## Ca2SnI6 [P-3m1]
r2SCAN with spin-orbit coupling results
inversion energy by r2SCAN (negative if inverted): 2.26 eV

## rhombohedral Cu3YS3 [R-3]
HSE06 results
calculated band gap: 2.21 eV
experiment: Cu3YS3 (trigonal, P-3): band gap = 1.78 eV (conductivity)

## NbMoCl7 [C2/m]
r2SCAN+U+rVV10 results
volume: 25.2 Å³ per atom

## tetragonal TiZnMgO4 [P4_322]
r2SCAN results
electronic permittivity by r2SCAN: 4.38